DFT results

## intermetallic TiPtAl2 (Fm-3m, cubic)
PET-OMat-S (machine-learned potential) results
energy of formation: -0.62 eV per atom

## intermetallic ScCuIn (F-43m, cubic)
HSE12s results
volume: 20.8 Å³ per atom

## titanium molybdenum gallium carbide TiMo2GaC2 (P63/mmc, hexagonal)
PBEsol results
volume: 11.8 Å³ per atom

## yttrium gallium silicide YGa2Si2 (P-3m1, trigonal)
r2SCAN results
volume: 20.1 Å³ per atom